First-principles data

At the optB88-vdW//r2SCAN+rVV10 level, an inhibitor layer of ethanethiol (bound by EtSH → C2H5S* + ½ H2) on bare Cu(111) (1.48 nm² cell) (remark: r2SCAN+rVV10 missed its lab check on layers' densities and losses) shows an incremental reaction energy per molecule from 4 to 4.7 molecules per nm² of -1.18 eV, an incremental reaction energy per molecule from 4.7 to 5.4 molecules per nm² of -0.97 eV, an incremental reaction energy per molecule from 5.4 to 6.1 molecules per nm² of -1.28 eV and an incremental reaction energy per molecule from 6.1 to 6.7 molecules per nm² of 0.64 eV.
According to ωB97M-V//r2SCAN+rVV10, an inhibitor layer of ethanol (bound by EtOH + OH* → C2H5O* + H2O) on OH-terminated amorphous Al2O3 (7.2 OH nm⁻²) (slab cell with a surface area of 1.11 nm²) (remark: r2SCAN+rVV10 missed its lab check on layers' densities and losses; one patch of a glass that a learned potential made; the slab has a lower form) has an incremental reaction energy per molecule from 0 to 0.9 molecules per nm² of -0.25 eV, an incremental reaction energy per molecule from 0.9 to 1.8 molecules per nm² of -0.19 eV, an incremental reaction energy per molecule from 1.8 to 2.7 molecules per nm² of -0.16 eV, an incremental reaction energy per molecule from 2.7 to 3.6 molecules per nm² of -0.19 eV, an incremental reaction energy per molecule from 3.6 to 4.5 molecules per nm² of 0.00 eV and an incremental reaction energy per molecule from 4.5 to 5.4 molecules per nm² of 0.09 eV.
According to HSE06-D3(BJ)//r2SCAN+rVV10, an inhibitor layer of octylphosphonic acid (bound by OctPO3H2 + OH* → PC8H18O3* + H2O) on amorphous SiO2 with 4.1 OH per nm² (1.45 nm² cell) (remark: r2SCAN+rVV10 missed its lab check on layers' densities and losses; one patch of a glass that a learned potential made; the slab has a lower form) has an incremental reaction energy per molecule from 0 to 0.7 molecules per nm² of -1.34 eV, an incremental reaction energy per molecule from 0.7 to 1.4 molecules per nm² of -1.05 eV, an incremental reaction energy per molecule from 1.4 to 2.1 molecules per nm² of -0.81 eV, an incremental reaction energy per molecule from 2.1 to 2.8 molecules per nm² of -1.00 eV, an incremental reaction energy per molecule from 2.8 to 3.4 molecules per nm² of -0.48 eV and an incremental reaction energy per molecule from 3.4 to 4.1 molecules per nm² of -0.86 eV.
According to RPBE//r2SCAN+rVV10, an inhibitor layer of acetylacetone (enol) (bound by Hacac → C5H7O2* + ½ H2) on W(110) (clean surface) (slab cell with a surface area of 1.48 nm²) (remark: r2SCAN+rVV10 missed its lab check on layers' densities and losses; this form may be reached only by further steps) has an incremental reaction energy per molecule from 0 to 0.7 molecules per nm² of -1.22 eV, an incremental reaction energy per molecule from 0.7 to 1.3 molecules per nm² of -1.09 eV, an incremental reaction energy per molecule from 1.3 to 2 molecules per nm² of -1.21 eV, an incremental reaction energy per molecule from 2 to 2.7 molecules per nm² of 0.33 eV and an incremental reaction energy per molecule from 2.7 to 3.4 molecules per nm² of 1.77 eV.
According to BEEF-vdW on rev-vdW-DF2 geometries, an ordered monolayer of the carboxylic acid C19H38O2 (R-COOH → RCOO* + H*, R = octadecyl, H* on a surface anion) on bare monoclinic HfO2(001) (remark: not checked against measurements; a small difference, which magnifies errors; at one density or more, includes a rearrangement of the surface) has a ΔE_rxn per additional molecule for a coverage change from 2.53 to 3.79 nm⁻² (exothermic if negative) of -2.2 eV.
At the RPBE//r2SCAN+rVV10 level, an inhibitor layer of (3-aminopropyl)triethoxysilane (bound by APTES → SiC9H22NO3* + ½ H2) on bare Ru(0001) (1.57 nm² cell) (remark: r2SCAN+rVV10 missed its lab check on layers' densities and losses) shows an incremental reaction energy per molecule from 0 to 0.6 molecules per nm² of 0.49 eV, an incremental reaction energy per molecule from 0.6 to 1.3 molecules per nm² of 1.65 eV and an incremental reaction energy per molecule from 1.3 to 1.9 molecules per nm² of 2.52 eV.